| formula | symmetry | system | method | remark | result |
|---|---|---|---|---|---|
| SnNi4SiO8 | F-43m | at 8 GPa | r2SCAN+rVV10 | - | magnetic moment per atom 0.57 μB per atom |
| MgZn5S3Se3 | P3m1 | -1.2% biaxial strain in the (0001) plane | DFT-HSE06 | - | calculated band gap 2.80 eV |
| RuNO2F6 | Cmmm | - | rVV10 | - | highest spin moment of any atom 1.766 μB |
| PtPd2Nb | P4/mmm | - | DFT-PBEsol | without LO-TO splitting | top zone-centre optical mode 203 cm^-1 |
| PbSnSi2O8 | Cmm2 | - | DFT-PBEsol | without LO-TO splitting | top zone-centre optical mode 814 cm^-1 |
| trigonal BaSi2 | P-3m1 | -2.4% uniaxial strain along [11-20], other dimensions held | DFT (LDA) | - | density of states within about 0.2 eV of the Fermi energy 0.344 states/eV per atom; avg. Fermi velocity vF 6.067 10⁵ m/s; strain energy 5.517 meV per atom; tension-positive uniaxial stress -3.300 GPa |
| CuSr2 | Fm-3m | - | TM | - | formation energy 0.22 eV/atom |
| Lu2Pd2PBiO2 | P4mm | on the lattice of La2Pd2PBiO2 | DFT-r2SCAN | without LO-TO splitting | top zone-centre optical mode 455 cm^-1 |